DFT results

## orthorhombic La2AlSi (Pmc2_1)
HSE results
formation energy: -0.69 eV/atom

## HgS (P42/mnm)
MACE-MPA-0 (machine-learned potential) results
formation energy: -0.11 eV/atom
experimental value: HgS (α, P3121): formation enthalpy = -58 kJ/mol

## rhombohedral Zn3Mg2STe4 (R3m)
HSE results
formation energy: -0.79 eV/atom

## trigonal Cs2BiF6 (P-3m1)
r²SCAN results
formation energy: -2.64 eV/atom

## monoclinic AuSbO2 (P2_1/m)
MACE-MPA-0 (machine-learned potential) results
formation energy: -0.89 eV/atom

## hexagonal Ta2TiN3 (P-62c)
GGA-PBEsol results
formation energy: -1.47 eV/atom

## orthorhombic Mg2CdZnTe2Se2 (Pmm2)
r²SCAN results
formation energy: -0.94 eV/atom

## orthorhombic GePtO4 (Cmmm)
HSE results
remark: doubtful: it includes the strain energy of another functional's geometry
formation energy: -1.11 eV/atom

## hexagonal LaSi2 (P6/mmm)
r²SCAN+SOC results
formation energy: -0.67 eV/atom
experimental value: LaSi2 (I41/amd): formation enthalpy = -44.4 kcal/mol (298 K)

## cubic IrRhCdPb (F-43m)
PET-OMat-S (machine-learned potential) results
formation energy: 0.17 eV/atom

## Heusler TiCu2In (Fm-3m)
r²SCAN results
formation energy: -0.16 eV/atom

## Al2PSb (Cm)
PET-OMAD-S (machine-learned potential) results
formation energy: -0.30 eV/atom